Bi2S3, 2D sheet, in the Bi2Se3 lattice; HSE06@PBE; theoretical direct band gap: 2.013 eV
MgHgS2 in P-4m2, #115; PBE; mean atomic volume: 24.9 Å³/atom